Calculated properties

r2SCAN+rVV10 gives the etch step *TiCl2 + HCl(g) → *TiCl2-Cl + H (on 1 O) (HCl splitting its H-Cl bond; once the site has reacted with 2 HCl) on bare anatase TiO2(001) (1.28 nm² cell) (remark: the reference surface relaxed to a lower form; the surface is metastable, as it has a lower form) a r(Ti–Cl) for the newly formed bond, product of 2.26 Å.